{"compound": "the reaction Ru(C6H6)* + O* → Ru(cyclo[CCHCHCHCHCH])* + OH* on Ru(10-11)", "method": "harmonic transition-state theory on r²SCAN+rVV10//rev-vdW-DF2", "remark": "the same calculation in rev-vdW-DF2 missed its lab check on barriers", "log10 of the forward rate constant in s⁻¹ (200 °C, per site at unit coverages)": -3.4, "log10 of the forward rate constant in s⁻¹ (300 °C, per site at unit coverages)": -0.3, "log10 of the forward rate constant in s⁻¹ (400 °C, per site at unit coverages)": 1.8, "log10 of the backward rate constant in s⁻¹ (300 °C, per site at unit coverages)": 1.9}
{"compound": "surface step H2* + O* → OH* + H* on an Mo(110) slab carrying 10.7 preadsorbed O atoms per nm²", "system": "slab cell with a surface area of 1.12 nm²", "method": "harmonic transition-state theory on RPBE//rev-vdW-DF2", "remark": "the layer has a lower arrangement that the search missed; the layer rearranges into a higher form than its reference, and a lower one may exist", "log10 of the forward rate constant in s⁻¹ (200 °C, per site at unit coverages)": -2.8, "log10 of the forward rate constant in s⁻¹ (300 °C, per site at unit coverages)": -0.1, "log10 of the forward rate constant in s⁻¹ (400 °C, per site at unit coverages)": 1.8}